DFT results

| crystal | space group | case | theory | calculated VBM–CBM gap [eV] |
|---|---|---|---|---|
| MgMo2Si2 | P4/mbm | (100) surface, 13.2 Å film | HSE06 | 0.00 |